DFT results

* Ti6Al2C (P4/mmm): DFT-PBEsol ΔEf -0.5 eV atom⁻¹
* BiBr₅IInRb₂ (P1, no. 1): DFT-r2SCAN ΔEf -1.4 eV atom⁻¹
* CdMg₂Se₄Zn (I-42m, no. 121): DFT-HSE06 ΔEf -1.1 eV atom⁻¹
* CdO₅SiSn (C2/c, no. 15): DFT-r2SCAN ΔEf -2.2 eV atom⁻¹
* AsGa₅P₄ (Imm2, no. 44): PET-OMAD-S (machine-learned potential) ΔEf -0.4 eV atom⁻¹
* Pt₃TaZn₂ (P4/mmm, no. 123): PET-OMat-S (machine-learned potential) ΔEf -0.6 eV atom⁻¹
* AuP₂Y (I-4m2, no. 119): SOGGA11 ΔEf -0.8 eV atom⁻¹
* MoP₃SiTa₃ (Amm2, no. 38): PET-OMAD-S (machine-learned potential) ΔEf -0.8 eV atom⁻¹